Calculated properties

| Compound | Symmetry | Theory | Remark | Result |
|---|---|---|---|---|
| Hg₃Cd₈ZnS₁₂ | P1 | HSEsol | - | theoretical band gap with spin-orbit coupling 1.61 eV; density 5.58 g/cm³; energy above competing phases 6 meV/atom |
| Pb₁₆Tm₇ScSb₈O₄₈ | C2 | r2SCANh | 4f levels left out | theoretical band gap with spin-orbit coupling 3.73 eV |
| BaMg₂₈Cd₂ZnO₃₂ | I4/mmm | HSE06 | - | theoretical band gap with spin-orbit coupling 4.51 eV; density 4.20 g/cm³; energy above competing phases 111 meV/atom |
| Ca₁₅Bi₃₂MgO₆₄ | C2/m | HSE06 | - | theoretical band gap with spin-orbit coupling 2.82 eV |
| ScGa17O18(AsO4)6 | P1 | r2SCANh | - | theoretical band gap with spin-orbit coupling 4.48 eV; density 5.13 g/cm³; energy above competing phases 25 meV/atom |
| Nb(NS₂)₈(AsF₆)₇F₆ | C2/m | HSE06 | - | theoretical band gap with spin-orbit coupling 3.34 eV |
| Ba₈Sr₈Ca₈Mo₇SeO₄₈ | F4̄3m | HSE06 | - | theoretical band gap with spin-orbit coupling 3.49 eV |
| Sr₇MgHg₈S₁₆ | P1̄ | HSEsol | - | theoretical band gap with spin-orbit coupling 3.08 eV; density 4.95 g/cm³; energy above competing phases 70 meV/atom |
| Ag₁₆Ga₇SbB₈S₃₂ | I4̄ | r2SCANh | - | theoretical band gap with spin-orbit coupling 1.82 eV; density 4.69 g/cm³; energy above competing phases 46 meV/atom |
| Ga₃Nb₁₂AsO₃₆ | Cm | r2SCANh | - | theoretical band gap with spin-orbit coupling 3.42 eV; density 5.12 g/cm³; energy above competing phases 101 meV/atom |
| SrMg7Zn56O64 | Cm | HSE06 | - | theoretical band gap with spin-orbit coupling 2.80 eV |
| CdCo15(CO3)16 | R-3 | r2SCAN+U | - | theoretical band gap with spin-orbit coupling 3.22 eV |
| Ca₇SnGe₁₆O₄₀ | C2 | HSE06 | - | theoretical band gap with spin-orbit coupling 3.23 eV; density 4.96 g/cm³; energy above competing phases 22 meV/atom |
| LiAg7Al8O16 | P1 | r2SCANh | - | theoretical band gap with spin-orbit coupling 2.25 eV; density 5.15 g/cm³; energy above competing phases 74 meV/atom |
| Mo7SiS16 | Cm | HSE06 | - | theoretical band gap with spin-orbit coupling 0.31 eV |
| PbZn₁₁Mo₁₂O₄₈ | C2 | HSE06 | - | theoretical band gap with spin-orbit coupling 3.59 eV; density 5.22 g/cm³; energy above competing phases 59 meV/atom |